{"compound": "BP (110) (F-43m) covered by Pd2Ge (10-10) (P-62m)", "method": "r²SCAN+rVV10", "remark": "this method failed a lab check: work of separation", "work of separation [J m⁻²]": 2.05}